Ni3Si (Pm-3m), Cl trapped at a vacancy of Si; RPBE on rescaled r2SCAN geometries (remark: not checked against measurements; the small cell strains the interstitial, raising its energy); common logarithm of the vacancy content per matrix atom that puts half of the Cl in Cl–vacancy complexes at 100 °C: -67.4; common logarithm of the vacancy content per matrix atom that puts half of the Cl in Cl–vacancy complexes at 400 °C: -37.4; common logarithm of the vacancy content per matrix atom that puts half of the Cl in Cl–vacancy complexes at 800 °C: -23.5
TiAl (P4/mmm), Cl bound to the Ti vacancy; r2SCAN+rVV10 on rescaled r2SCAN geometries (remark: not checked against measurements; run without spin, though r2SCAN would give the crystal moments); common logarithm of the vacancy content per matrix atom that puts half of the Cl in Cl–vacancy complexes at 100 °C: -37.1; common logarithm of the vacancy content per matrix atom that puts half of the Cl in Cl–vacancy complexes at 400 °C: -21.2; common logarithm of the vacancy content per matrix atom that puts half of the Cl in Cl–vacancy complexes at 800 °C: -13.9
Ta2C (P-3m1), Cl bound to the Ta vacancy; r2SCAN+rVV10 on rescaled r2SCAN geometries (remark: not checked against measurements; the lowest interstitial has a host atom off its site, which may take a high barrier to reach; in the undisturbed crystal it would dissolve less, bind to vacancies more strongly and perhaps move faster); common logarithm of the vacancy content per matrix atom that puts half of the Cl in Cl–vacancy complexes at 100 °C: -81.6; common logarithm of the vacancy content per matrix atom that puts half of the Cl in Cl–vacancy complexes at 400 °C: -45.0; common logarithm of the vacancy content per matrix atom that puts half of the Cl in Cl–vacancy complexes at 800 °C: -28.1
TiSi2 (Cmcm), Cl bound to the Si vacancy, lowest-energy Si site; RPBE on rescaled r2SCAN geometries (remark: not checked against measurements; includes the vacancy's move to another kind of site); common logarithm of the vacancy content per matrix atom that puts half of the Cl in Cl–vacancy complexes at 100 °C: -57.0; common logarithm of the vacancy content per matrix atom that puts half of the Cl in Cl–vacancy complexes at 400 °C: -32.1; common logarithm of the vacancy content per matrix atom that puts half of the Cl in Cl–vacancy complexes at 800 °C: -20.5
RuO2 (P42/mnm), Cl bound to the Ru vacancy; DFT (r2SCAN) (remark: not checked against measurements; run without spin, though r2SCAN would give the crystal moments); common logarithm of the vacancy content per matrix atom that puts half of the Cl in Cl–vacancy complexes at 100 °C: -43.9; common logarithm of the vacancy content per matrix atom that puts half of the Cl in Cl–vacancy complexes at 400 °C: -24.5; common logarithm of the vacancy content per matrix atom that puts half of the Cl in Cl–vacancy complexes at 800 °C: -15.4
Mo2C (Pbcn), Cl trapped at a vacancy of Mo; RPBE on rescaled r2SCAN geometries (remark: not checked against measurements; the lowest interstitial has a host atom off its site, which may take a high barrier to reach; in the undisturbed crystal it would dissolve less, bind to vacancies more strongly and perhaps move faster); common logarithm of the vacancy content per matrix atom that puts half of the Cl in Cl–vacancy complexes at 100 °C: -53.0; common logarithm of the vacancy content per matrix atom that puts half of the Cl in Cl–vacancy complexes at 400 °C: -29.5; common logarithm of the vacancy content per matrix atom that puts half of the Cl in Cl–vacancy complexes at 800 °C: -18.6
Nb4N3 (I4/mmm), Cl trapped at a vacancy of N, the lowest of the inequivalent N sites; DFT (r2SCAN) (remark: not checked against measurements; includes the vacancy's move to another kind of site); common logarithm of the vacancy content per matrix atom that puts half of the Cl in Cl–vacancy complexes at 100 °C: -11.7; common logarithm of the vacancy content per matrix atom that puts half of the Cl in Cl–vacancy complexes at 400 °C: -6.7; common logarithm of the vacancy content per matrix atom that puts half of the Cl in Cl–vacancy complexes at 800 °C: -4.4